Computed values

r2SCAN predicts that TaWIr6 [P-6m2] (+2% biaxial strain in the (0001) plane) has a strain component in the direction normal to (0001) of -1.156 %. r2SCAN predicts that ZrWN2 [P-6] (-1% biaxial strain in the (0001) plane) has a strain component in the direction normal to (0001) of 0.537 %. r2SCAN+rVV10 predicts that SnGeTe3 [No. 162] ((0001) in-plane biaxial strain of -1%) has a strain component in the direction normal to (0001) of 0.944 %. r2SCAN+rVV10 predicts that CrP2Se6 [No. 146] ((0001) in-plane biaxial strain of +3%) has a strain component in the direction normal to (0001) of -1.218 %.